Computed values

r²SCAN predicts that Pd$_6$Cu$_5$Bi (space group No. 65) has a plasma frequency of 4.68 eV, a rms Fermi velocity of 6.53 ×10⁵ m/s, a resistivity times mean free path of 15.3 ×10⁻¹⁶ Ω m², a lowest plasma frequency of 3.92 eV, a highest plasma frequency of 5.56 eV and a resistivity times mean free path along best axis of 11.5 ×10⁻¹⁶ Ω m².

r²SCAN gives La5NS4 (space group R-3m) a plasma frequency of 4.42 eV, a rms Fermi velocity of 6.33 ×10⁵ m/s, a resistivity times mean free path of 17.3 ×10⁻¹⁶ Ω m², a lowest plasma frequency of 4.26 eV, a highest plasma frequency of 4.71 eV and a resistivity times mean free path along best axis of 15.5 ×10⁻¹⁶ Ω m².

r²SCAN gives FeCu$_3$Al$_4$ (space group No. 123) a plasma frequency of 4.73 eV, a rms Fermi velocity of 7.55 ×10⁵ m/s, a resistivity times mean free path of 18.5 ×10⁻¹⁶ Ω m², a lowest plasma frequency of 2.41 eV, a highest plasma frequency of 5.53 eV and a resistivity times mean free path along best axis of 14.0 ×10⁻¹⁶ Ω m².

r²SCAN gives HfZr2TiCu2 (space group P4mm) a plasma frequency of 3.25 eV, a rms Fermi velocity of 3.60 ×10⁵ m/s, a resistivity times mean free path of 18.2 ×10⁻¹⁶ Ω m², a lowest plasma frequency of 2.63 eV, a highest plasma frequency of 3.53 eV and a resistivity times mean free path along best axis of 15.3 ×10⁻¹⁶ Ω m².

r²SCAN predicts that YSc$_2$In (space group No. 71) has a plasma frequency of 2.99 eV, a rms Fermi velocity of 3.11 ×10⁵ m/s, a resistivity times mean free path of 18.1 ×10⁻¹⁶ Ω m², a lowest plasma frequency of 2.42 eV, a highest plasma frequency of 3.25 eV and a resistivity times mean free path along best axis of 15.2 ×10⁻¹⁶ Ω m².

r²SCAN gives Ba$_2$Pd$_3$Ga$_4$Sn (space group No. 115) a plasma frequency of 3.75 eV, a rms Fermi velocity of 4.69 ×10⁵ m/s, a resistivity times mean free path of 17.3 ×10⁻¹⁶ Ω m², a lowest plasma frequency of 2.17 eV, a highest plasma frequency of 4.33 eV and a resistivity times mean free path along best axis of 13.2 ×10⁻¹⁶ Ω m².

r²SCAN predicts that PtInGa$_3$ (space group No. 11) has a plasma frequency of 5.64 eV, a rms Fermi velocity of 8.98 ×10⁵ m/s, a resistivity times mean free path of 14.7 ×10⁻¹⁶ Ω m², a lowest plasma frequency of 3.95 eV, a highest plasma frequency of 6.74 eV and a resistivity times mean free path along best axis of 10.5 ×10⁻¹⁶ Ω m².

r²SCAN predicts that Ca$_4$Pt$_3$ (space group No. 166) has a plasma frequency of 2.97 eV, a rms Fermi velocity of 4.78 ×10⁵ m/s, a resistivity times mean free path of 27.6 ×10⁻¹⁶ Ω m², a lowest plasma frequency of 2.85 eV, a highest plasma frequency of 3.02 eV and a resistivity times mean free path along best axis of 26.9 ×10⁻¹⁶ Ω m².

r²SCAN predicts that Cs$_7$O (space group No. 187) has a plasma frequency of 1.63 eV, a rms Fermi velocity of 3.59 ×10⁵ m/s, a resistivity times mean free path of 69.6 ×10⁻¹⁶ Ω m², a lowest plasma frequency of 1.62 eV, a highest plasma frequency of 1.64 eV and a resistivity times mean free path along best axis of 69.5 ×10⁻¹⁶ Ω m².

r2SCAN+U predicts that Sr$_3$Fe$_2$RhO$_9$ (space group No. 123) has a plasma frequency of 3.19 eV, a rms Fermi velocity of 4.93 ×10⁵ m/s, a resistivity times mean free path of 25.2 ×10⁻¹⁶ Ω m², a lowest plasma frequency of 1.64 eV, a highest plasma frequency of 3.73 eV and a resistivity times mean free path along best axis of 18.4 ×10⁻¹⁶ Ω m².

r2SCAN+rVV10 predicts that La3Se2S (space group P-3m1) has a plasma frequency of 4.73 eV, a rms Fermi velocity of 6.27 ×10⁵ m/s, a resistivity times mean free path of 14.8 ×10⁻¹⁶ Ω m², a lowest plasma frequency of 4.63 eV, a highest plasma frequency of 4.93 eV and a resistivity times mean free path along best axis of 14.1 ×10⁻¹⁶ Ω m².

r²SCAN predicts that CaPdSi (space group Imm2) has a plasma frequency of 4.03 eV, a rms Fermi velocity of 5.52 ×10⁵ m/s, a resistivity times mean free path of 18.6 ×10⁻¹⁶ Ω m², a lowest plasma frequency of 2.72 eV, a highest plasma frequency of 5.57 eV and a resistivity times mean free path along best axis of 10.4 ×10⁻¹⁶ Ω m².

r²SCAN gives Zr$_2$MoCu (space group No. 225) a plasma frequency of 4.74 eV, a rms Fermi velocity of 4.74 ×10⁵ m/s and a resistivity times mean free path of 10.6 ×10⁻¹⁶ Ω m².

r²SCAN predicts that CaY$_4$Mg$_5$ (space group No. 123) has a plasma frequency of 3.09 eV, a rms Fermi velocity of 3.52 ×10⁵ m/s, a resistivity times mean free path of 19.9 ×10⁻¹⁶ Ω m², a lowest plasma frequency of 2.96 eV, a highest plasma frequency of 3.16 eV and a resistivity times mean free path along best axis of 18.8 ×10⁻¹⁶ Ω m².

r²SCAN gives TiNbAu$_6$ (space group No. 12) a plasma frequency of 3.46 eV, a rms Fermi velocity of 3.94 ×10⁵ m/s, a resistivity times mean free path of 17.3 ×10⁻¹⁶ Ω m², a lowest plasma frequency of 3.09 eV, a highest plasma frequency of 3.84 eV and a resistivity times mean free path along best axis of 14.1 ×10⁻¹⁶ Ω m².

r²SCAN predicts that LaNi$_2$GaSn (space group No. 129) has a plasma frequency of 4.15 eV, a rms Fermi velocity of 3.88 ×10⁵ m/s, a resistivity times mean free path of 11.8 ×10⁻¹⁶ Ω m², a lowest plasma frequency of 3.52 eV, a highest plasma frequency of 4.43 eV and a resistivity times mean free path along best axis of 9.93 ×10⁻¹⁶ Ω m².

r2SCAN+rVV10 gives Zr3Te2S4 (space group P3m1) a plasma frequency of 1.04 eV, a rms Fermi velocity of 2.85 ×10⁵ m/s, a resistivity times mean free path of 157 ×10⁻¹⁶ Ω m², a lowest plasma frequency of 0.22 eV, a highest plasma frequency of 1.27 eV and a resistivity times mean free path along best axis of 110 ×10⁻¹⁶ Ω m².

r²SCAN gives Ca2Pt3ZnAl4 (space group P-4m2) a plasma frequency of 5.06 eV, a rms Fermi velocity of 6.14 ×10⁵ m/s, a resistivity times mean free path of 12.4 ×10⁻¹⁶ Ω m², a lowest plasma frequency of 3.44 eV, a highest plasma frequency of 5.70 eV and a resistivity times mean free path along best axis of 9.71 ×10⁻¹⁶ Ω m².

r²SCAN gives Ta3Rh7 (space group C2/m) a plasma frequency of 3.81 eV, a rms Fermi velocity of 3.54 ×10⁵ m/s, a resistivity times mean free path of 13.4 ×10⁻¹⁶ Ω m², a lowest plasma frequency of 2.96 eV, a highest plasma frequency of 4.22 eV and a resistivity times mean free path along best axis of 10.6 ×10⁻¹⁶ Ω m².

r²SCAN predicts that Hf$_2$Pt$_9$In (space group No. 123) has a plasma frequency of 2.76 eV, a rms Fermi velocity of 3.69 ×10⁵ m/s, a resistivity times mean free path of 26.6 ×10⁻¹⁶ Ω m², a lowest plasma frequency of 2.37 eV, a highest plasma frequency of 2.93 eV and a resistivity times mean free path along best axis of 24.0 ×10⁻¹⁶ Ω m².

r²SCAN predicts that CoZnGa$_4$ (space group No. 72) has a plasma frequency of 3.61 eV, a rms Fermi velocity of 6.10 ×10⁵ m/s, a resistivity times mean free path of 24.4 ×10⁻¹⁶ Ω m², a lowest plasma frequency of 3.22 eV, a highest plasma frequency of 3.94 eV and a resistivity times mean free path along best axis of 19.8 ×10⁻¹⁶ Ω m².

r²SCAN predicts that V4W3Fe (space group P4/mmm) has a plasma frequency of 4.94 eV, a rms Fermi velocity of 5.27 ×10⁵ m/s, a resistivity times mean free path of 11.3 ×10⁻¹⁶ Ω m², a lowest plasma frequency of 3.42 eV, a highest plasma frequency of 5.55 eV and a resistivity times mean free path along best axis of 9.07 ×10⁻¹⁶ Ω m².

r2SCAN+rVV10 gives LaFeP (space group P4/nmm) a plasma frequency of 1.38 eV, a rms Fermi velocity of 2.45 ×10⁵ m/s, a resistivity times mean free path of 72.0 ×10⁻¹⁶ Ω m², a lowest plasma frequency of 1.26 eV, a highest plasma frequency of 1.60 eV and a resistivity times mean free path along best axis of 67.7 ×10⁻¹⁶ Ω m².

r²SCAN gives U2Al3C4 (space group P63/mmc) a plasma frequency of 1.44 eV, a rms Fermi velocity of 1.14 ×10⁵ m/s, a resistivity times mean free path of 31.0 ×10⁻¹⁶ Ω m², a lowest plasma frequency of 0.43 eV, a highest plasma frequency of 1.74 eV and a resistivity times mean free path along best axis of 21.4 ×10⁻¹⁶ Ω m².

r²SCAN predicts that Sc$_6$Ge$_2$SbSe$_3$ (space group No. 12) has a plasma frequency of 3.06 eV, a rms Fermi velocity of 6.05 ×10⁵ m/s, a resistivity times mean free path of 32.8 ×10⁻¹⁶ Ω m², a lowest plasma frequency of 2.67 eV, a highest plasma frequency of 3.35 eV and a resistivity times mean free path along best axis of 28.0 ×10⁻¹⁶ Ω m².

r²SCAN gives HfMn$_4$Ge$_6$ (space group No. 42) a plasma frequency of 1.59 eV, a rms Fermi velocity of 1.65 ×10⁵ m/s, a resistivity times mean free path of 35.8 ×10⁻¹⁶ Ω m², a lowest plasma frequency of 1.46 eV, a highest plasma frequency of 1.76 eV and a resistivity times mean free path along best axis of 32.2 ×10⁻¹⁶ Ω m².

r²SCAN gives Ti$_6$Ge$_2$Si (space group No. 189) a plasma frequency of 2.65 eV, a rms Fermi velocity of 3.09 ×10⁵ m/s, a resistivity times mean free path of 21.9 ×10⁻¹⁶ Ω m², a lowest plasma frequency of 1.67 eV, a highest plasma frequency of 3.94 eV and a resistivity times mean free path along best axis of 9.59 ×10⁻¹⁶ Ω m².

r²SCAN predicts that Sc$_4$Pt$_9$Al$_{24}$ (space group No. 2) has a plasma frequency of 3.22 eV, a rms Fermi velocity of 5.75 ×10⁵ m/s, a resistivity times mean free path of 29.1 ×10⁻¹⁶ Ω m², a lowest plasma frequency of 2.11 eV, a highest plasma frequency of 3.71 eV and a resistivity times mean free path along best axis of 22.9 ×10⁻¹⁶ Ω m².

r²SCAN predicts that Sr$_2$MgIn (space group No. 63) has a plasma frequency of 2.49 eV, a rms Fermi velocity of 3.97 ×10⁵ m/s, a resistivity times mean free path of 34.2 ×10⁻¹⁶ Ω m², a lowest plasma frequency of 2.33 eV, a highest plasma frequency of 2.76 eV and a resistivity times mean free path along best axis of 29.0 ×10⁻¹⁶ Ω m².

r²SCAN predicts that Ni$_2$PdTe$_2$ (space group No. 15) has a plasma frequency of 4.24 eV, a rms Fermi velocity of 4.46 ×10⁵ m/s, a resistivity times mean free path of 12.7 ×10⁻¹⁶ Ω m², a lowest plasma frequency of 3.09 eV, a highest plasma frequency of 4.97 eV and a resistivity times mean free path along best axis of 9.18 ×10⁻¹⁶ Ω m².

r2SCAN+rVV10 predicts that Y$_8$Sn$_3$SbTe$_4$ (space group No. 166) has a plasma frequency of 2.74 eV, a rms Fermi velocity of 6.86 ×10⁵ m/s, a resistivity times mean free path of 45.3 ×10⁻¹⁶ Ω m², a lowest plasma frequency of 2.69 eV, a highest plasma frequency of 2.76 eV and a resistivity times mean free path along best axis of 44.4 ×10⁻¹⁶ Ω m².

r²SCAN predicts that Pt$_6$Cu$_3$Al (space group No. 11) has a plasma frequency of 3.36 eV, a rms Fermi velocity of 3.25 ×10⁵ m/s, a resistivity times mean free path of 15.9 ×10⁻¹⁶ Ω m², a lowest plasma frequency of 2.85 eV, a highest plasma frequency of 3.91 eV and a resistivity times mean free path along best axis of 11.5 ×10⁻¹⁶ Ω m².